crystal; case; theory; remark; activation barrier (from the adsorbed state) [eV]; transition-state energy (relative to the separated reactants) [eV]; reverse barrier [eV]
amorphous SiO2 with a surface OH density of 4.1 nm⁻²; "etch step (*O)2Si(OH)2 + H2O(g) → (*O)Si(OH)3 + *OH (H2O breaking the Si-O back bond; once the site has reacted with 1 H2O), reacting Si initially has O nearest neighbors at 1.62, 1.63, 1.63 and 1.64 Å and loses its bond to the one at 1.63 Å, 1.45 nm² cell"; rev-vdW-DF2//r2SCAN+rVV10; "r2SCAN+rVV10 missed its lab check on barriers; a higher saddle may lie on the way; one patch of a glass that a learned potential made; one site of one small amorphous model; the surface is metastable, as it has a lower form"; 1.70; 0.96; 1.36
stepped silicon (001)-(2×1) surface, nonrebonded SB edge structure, all other surface sites capped by H; reaction NH3(g) → NH2* + H* (dissociative adsorption) at two neighbouring atoms of a step's edge (bare Si and bare Si), 4.73 nm² simulation cell; RPBE//r2SCAN+rVV10; "r2SCAN+rVV10 missed its lab check on barriers; a spin crossing wasn't calculated"; 0.44; -0.53; 1.39